Simulation summary

Formula & Case & Theory & Remark & Mole fraction at T(P$_{vap}$ = 1 Torr) \\
\hline
gaseous Nb2Br10 in the saturated vapor over solid Nb2Br10 & molecular crystal, space group P-1, Z = 1 in the primitive cell & r²SCAN+rVV10//rev-vdW-DF2 & the same calculation in rev-vdW-DF2 missed its lab check on differences between like compounds; melting and decomposition are ignored & 7.6e-06 \\
gaseous Sn(Me)3(OH) in the saturated vapor over solid Sn(Me)3(OH) & chain structure, space group P21, an ordered model of a disordered crystal & r²SCAN+rVV10//rev-vdW-DF2 & the same calculation in rev-vdW-DF2 missed its lab check on differences between like compounds; melting and decomposition are ignored & 1 \\
gaseous Os3(CO)12 in the saturated vapor over solid Os3(CO)12 & molecular crystal, SG P21/c, 4 f.u./primitive cell & rev-vdW-DF2 & this method missed its lab check on differences between like compounds; melting and decomposition are ignored; this method overstates metal-organics' vapor pressures, on average over tenfold; this functional's sublimation energies depend on the pseudopotentials & 1 \\
gaseous In2I6 in the saturated vapor over solid In2I6 & hypothetical molecular crystal isostructural with its gallium counterpart, space group P21/c, 2 formula units per primitive cell & r²SCAN-D4//rev-vdW-DF2 & the same calculation in rev-vdW-DF2 missed its lab check on differences between like compounds; melting and decomposition are ignored; the real compound may be bridged, and far less volatile & 0.99 \\
gaseous In2(C2H6NO)2(Me)4 in the saturated vapor over solid In2(C2H6NO)2(Me)4 (C2H6NO has SMILES CN(C)[O-]) & hypothetical molecular crystal isostructural with its gallium counterpart, space group P21/c, 2 formula units per primitive cell & r²SCAN-D4//rev-vdW-DF2 & the same calculation in rev-vdW-DF2 missed its lab check on differences between like compounds; melting and decomposition are ignored; this method overstates metal-organics' vapor pressures, on average over tenfold; the real compound may be bridged, and far less volatile & 1 \\
gaseous Be(BH4)2 in the saturated vapor over solid Be(BH4)2 & chain polymer in I41cd, Z(primitive) = 8 & r²SCAN-D4//rev-vdW-DF2 & the same calculation in rev-vdW-DF2 missed its lab check on differences between like compounds; melting and decomposition are ignored & 1 \\
gaseous Al2(NEt2)2H4 in the saturated vapor over solid Al2(NEt2)2H4 & molecular crystal, SG P21/c, 2 f.u./primitive cell & r²SCAN+rVV10//rev-vdW-DF2 & the same calculation in rev-vdW-DF2 missed its lab check on differences between like compounds; melting and decomposition are ignored; a very soft mode may overstate the entropy and pressure & 1 \\
gaseous Al2(C7H10F6NO2)2(Me)4 in the saturated vapor over solid Al2(C7H10F6NO2)2(Me)4 (C7H10F6NO2 has SMILES COCCNCC([O-])(C(F)(F)F)C(F)(F)F) & hypothetical molecular crystal isostructural with its indium counterpart, space group P21/c, 2 formula units per primitive cell & PBE0-D4//rev-vdW-DF2 & the same calculation in rev-vdW-DF2 missed its lab check on differences between like compounds; melting and decomposition are ignored; this method overstates metal-organics' vapor pressures, on average over tenfold & 3.7e-08 \\
gaseous AlC2H8N in the saturated vapor over solid Al3(NMe2)3H6 & molecular crystal, SG P21/c, 4 f.u./primitive cell & r²SCAN+rVV10//rev-vdW-DF2 & the same calculation in rev-vdW-DF2 missed its lab check on differences between like compounds; melting and decomposition are ignored & 1e-08 \\
gaseous GaC4Cl2H10N in the saturated vapor over solid Ga2(NHtBu)2Cl4 & molecular crystal, SG P21/c, 2 f.u./primitive cell & PBE0-D4//rev-vdW-DF2 & the same calculation in rev-vdW-DF2 missed its lab check on differences between like compounds; melting and decomposition are ignored; this method overstates metal-organics' vapor pressures, on average over tenfold; a very soft mode may overstate the entropy and pressure & 3.8e-09 \\
gaseous AlC3Cl2H9OSi in the saturated vapor over solid Al2(OSiMe3)2Cl4 & molecular crystal, space group P21/c, 2 formula units per primitive cell & r²SCAN-D4//rev-vdW-DF2 & the same calculation in rev-vdW-DF2 missed its lab check on differences between like compounds; melting and decomposition are ignored; this method overstates metal-organics' vapor pressures, on average over tenfold & 5e-17 \\
gaseous CuC11H23N2O in the saturated vapor over solid Cu2(C11H23N2O)2 (C11H23N2O has SMILES CC(C)N=C([N-]C(C)C)OC(C)(C)C) & molecular crystal, space group Pbca, Z = 4 & r²SCAN+rVV10//rev-vdW-DF2 & the same calculation in rev-vdW-DF2 missed its lab check on differences between like compounds; melting and decomposition are ignored & 2.3e-19 \\